Calculated properties

We ran DFT (r2SCAN) on monoclinic Ca2PdSi (P2_1/m) and found that its avg. Bader charge (Ca) is 1.36 e, its avg. Bader charge (Pd) is -1.53 e and its avg. Bader charge (Si) is -1.19 e.
When tetragonal MgMnFe2C (P4/mmm) is calculated with DFT (r2SCAN), the avg. Bader charge (Mg) is 1.54 e, the avg. Bader charge (Mn) is 0.23 e, the avg. Bader charge (Fe) is -0.04 e and the avg. Bader charge (C) is -1.68 e.
When rhombohedral CuCdF6 (R-3) is calculated with DFT (r2SCAN), the avg. Bader charge (Cu) is 1.84 e, the avg. Bader charge (Cd) is 1.62 e and the avg. Bader charge (F) is -0.58 e.
We ran DFT (r2SCAN) on tetragonal Ni6RhZn (P4/mmm) and found that its avg. Bader charge (Ni) is 0.00 e, its avg. Bader charge (Rh) is -0.29 e and its avg. Bader charge (Zn) is 0.29 e.
When orthorhombic CsCaAlTe3 (Cmcm) is calculated with r2SCAN+rVV10, the avg. Bader charge (Cs) is 0.79 e, the avg. Bader charge (Ca) is 1.46 e, the avg. Bader charge (Al) is 1.94 e and the avg. Bader charge (Te) is -1.40 e.
When monoclinic IrPtBi4 (P2/m) is calculated with r2SCAN+rVV10, the avg. Bader charge (Ir) is -0.88 e, the avg. Bader charge (Pt) is -0.88 e and the avg. Bader charge (Bi) is 0.44 e.
When trigonal Cs2AgNpI6 (P-3m1) is calculated with r2SCAN+U, the avg. Bader charge (Cs) is 0.87 e, the avg. Bader charge (Ag) is 0.37 e, the avg. Bader charge (Np) is 1.81 e and the avg. Bader charge (I) is -0.65 e.
We ran DFT (r2SCAN) on orthorhombic Ho2ZnS4 (Pnma) and found that its avg. Bader charge (Ho) is 2.01 e, its avg. Bader charge (Zn) is 0.95 e and its avg. Bader charge (S) is -1.24 e.
We ran DFT (r2SCAN) on orthorhombic LaCu2SnN (Cmcm) and found that its avg. Bader charge (La) is 1.74 e, its avg. Bader charge (Cu) is -0.02 e, its avg. Bader charge (Sn) is -0.11 e and its avg. Bader charge (N) is -1.59 e.
When orthorhombic La3Y4In4 (Immm) is calculated with DFT (r2SCAN), the avg. Bader charge (La) is 1.20 e, the avg. Bader charge (Y) is 1.27 e and the avg. Bader charge (In) is -2.17 e.
We ran r2SCAN+U on tetragonal Ca3Cu2O4F2 (I4/mmm) and found that its avg. Bader charge (Ca) is 1.61 e, its avg. Bader charge (Cu) is 1.09 e, its avg. Bader charge (O) is -1.32 e and its avg. Bader charge (F) is -0.87 e.
We ran DFT (r2SCAN) on orthorhombic BaGaON (Pca2_1) and found that its avg. Bader charge (Ba) is 1.50 e, its avg. Bader charge (Ga) is 1.64 e, its avg. Bader charge (O) is -1.44 e and its avg. Bader charge (N) is -1.70 e.